compound; symmetry; system; method; remark; result
hexagonal pentatitanium trisilicide; P63/mcm, hexagonal; vacancy-mediated migration of lithium, substitutional on the Ti site, paired with V_Ti; optB86b-vdW on r2SCAN geometries; "not checked against measurements; activation energies built on it missed their lab check"; "migration barrier (along [001]) 2.43 eV; upper bound on the migration barrier (in all three dimensions) 2.71 eV; top of the highest hop in which the guest moves (above the lowest guest-vacancy pair) 1.56 eV"
bixbyite indium oxide; -; indium-site calcium (Ca(In)), substituting at Wyckoff site 24d with 6 O around it at a mean 2.19 Å, best-case growth environment for doping, Ca and In chemical potentials -5.47 and -2.98 eV versus their elemental reservoirs; r2SCAN with HSE06 band edges; not checked against measurements; "formation energy with Fermi level at valence band top (charge -1) 2.94 eV; formation energy with Fermi level in mid gap 1.64 eV"
corundum (alumina); -; nickel interstitial (Ni(i)), ground-state structure at each charge state q; DD-r2SCAN; "the supercell may bias an open shell's anisotropy; not checked against measurements"; "lowest principal value of the elastic dipole (positive if it expands the crystal) (charge +2, Fermi level at the valence band top) 7.9 eV; middle principal value of the elastic dipole (positive if it expands the crystal) (charge +2, Fermi level at the valence band top) 7.9 eV; highest principal value of the elastic dipole (positive if it expands the crystal) (charge +2, Fermi level at the valence band top) 39.2 eV"
gaseous Sn(tBu)(NMe2); -; name: (tert-butyl)(dimethylamido)tin; ωB97M-V//ωB97X-D3(BJ); not checked against measurements; "vertical ionization energy 7.45 eV; adiabatic ionization energy 7.00 eV; vertical electron affinity 0.36 eV; adiabatic electron affinity 0.65 eV; anion vertical detachment energy 1.15 eV"
transfer of CO from adsorbed Ru(CO) to the Ru(10-15) surface, leaving a Ru adatom; -; -; r2SCAN+rVV10//rev-vdW-DF2; "the same calculation in rev-vdW-DF2 missed its lab check; an earlier saddle may be higher"; activation barrier from the adsorbed reactant 0.19 eV
Ga2O3 in the amorphous phase; -; "Ga atom (bonded to 4 O; 3.80 Å from the defect) at an O vacancy (charge +2; the missing O was bonded to 4 Ga; nearest metals Ga at 2.1 Å, Ga at 2.2 Å, Ga at 2.3 Å, Ga at 2.4 Å and Ga at 3.3 Å)"; LAK on r2SCAN geometries; "such values missed their lab check; a learned potential made the glass"; quadrupole coupling C_Q of ⁷¹Ga 23.8 MHz
HfO2, tetragonal, S.G. P42/nmc, cation sites 12.5% La and 12.5% Ta; -; stress-free, Hf24La4Ta4O64 SQS supercell, one configuration; PBEsol; "the same calculation in r2SCAN+rVV10 missed its lab check; the polar phase is strongly distorted; the tetragonal cell is distorted, and is tetragonal only on average"; energy relative to the polar Pca21 phase 0.7 meV per formula unit
gas-phase reaction Si(CH3)3(NHSi(CH3)3) + Si(NH2)4 → Si(CH3)3(NHSi(NH2)3) + Si(CH3)3(NH2); -; "second reactant: a molecular model of an amino group; surface modeled: silicon nitride"; ωB97M-V//ωB97X-D3(BJ); not checked against measurements; "reaction enthalpy at 298 K 1.2 kJ/mol; Gibbs energy of reaction at 100 °C and 1 bar -7.1 kJ/mol; Gibbs energy of reaction at 200 °C and 1 bar -9.3 kJ/mol; Gibbs energy of reaction at 300 °C and 1 bar -11.4 kJ/mol; Gibbs energy of reaction at 400 °C and 1 bar -13.5 kJ/mol"
β-silicon nitride; -; silicon-site arsenic (As(Si)), net spin moment: 1 μB for charge -4, 0 μB for charge -5; DD-r2SCAN; "it has rearranged away from the named sites; one charge is never the lowest (negative U); an unsure charge correction"; "mass-weighted displacement ΔQ between the charge states (-4/-5) 2.55 amu^½ Å; largest displacement of an atom between the charge states (-4/-5) 0.22 Å"
tetragonal hafnium oxide; -; nickel interstitial (Ni(i)); r2SCAN with HSE06 band edges; a lower state may be missing; "zero phonon line (hole capture at charge +1) 3.59 eV; relaxation energy (hole capture at charge +1) 1.44 eV; mean phonon energy (hole capture at charge +1) 47 meV; lower bound on the Huang Rhys factor (hole capture at charge +1) 30.6; classical barrier to nonradiative capture (hole capture at charge +1) 0.80 eV; emission width at 300 K (hole capture at charge +1) 0.72 eV"
amorphous indium gallium zinc oxide with an atomic ratio of In:Ga:Zn = 3:1:2; -; "In atom (neighbours O at 2.14, 2.16, 2.17, 2.26 and 2.29 Å; H at 1.88 Å; nearest metal Zn at 3.18 Å; 1.88 Å from the defect) at an O vacancy holding two H (charge 0; as two H on metals; the missing O was bonded to 2 In and 1 Ga; nearest metals Ga at 1.8 Å, In at 2.1 Å, In at 2.4 Å, Ga at 3.4 Å and Zn at 3.5 Å)"; r2SCAN ΔSCF; "not checked against measurements; a learned potential made the glass"; core-level In 3d binding-energy shift (relative to its element's mean in the defect-free film) -0.19 eV
gas-phase dissociative electron attachment e⁻ + Zr(MeCp)(OMe) → Zr(OMe)⁻ + MeCp; -; -; ωB97M-V//ωB97X-D3(BJ); not checked against measurements; thermochemical threshold energy at 0 K 4.00 eV
amorphous indium gallium zinc oxide with an atomic ratio of In:Ga:Zn = 1:1:4; -; "Ga atom (with a share of the trapped electrons; neighbours O at 1.88, 1.92 and 2.00 Å; nearest metal In at 2.82 Å; 1.39 Å from the defect) at an O vacancy (charge 0; the missing O was bonded to 1 In, 1 Ga and 1 Zn; nearest metals Ga at 1.4 Å, In at 1.8 Å, Zn at 2.5 Å, In at 3.5 Å and In at 3.5 Å)"; r2SCAN; "not checked against measurements; a learned potential made the glass; with the core hole its sign may differ"; "initial-state Ga 1s binding-energy shift (relative to its element's mean in the defect-free film) 0.24 eV; initial-state Ga 1s binding-energy shift (relative to the same atom without the defect) 0.16 eV"
Ti substituted for Si at the (101) twin boundary in TiSi2 (C54 structure); -; 1.24 at./nm² of solute, a < b < c; r2SCAN; not checked against measurements; segregation energy from the same sort of site in bulk TiSi2 (negative if bound) (most stable site) -0.68 eV
CH3I adsorbed on the Cu(111) surface; -; -; detailed balance with unit sticking on optB88-vdW//rev-vdW-DF2; the same calculation in rev-vdW-DF2 missed its lab check on binding energies; "log10 of the desorption rate constant in s⁻¹ (200 °C) 8.9; log10 of the desorption rate constant in s⁻¹ (300 °C) 9.8; log10 of the desorption rate constant in s⁻¹ (400 °C) 10.4"
the gas-phase dissociative ionization e⁻ + YCl3(PH3) → YCl3 + PH3⁺ + 2 e⁻; -; -; CCSD(T)//ωB97X-D3(BJ); not checked against measurements; thermochemical threshold energy at 0 K 10.67 eV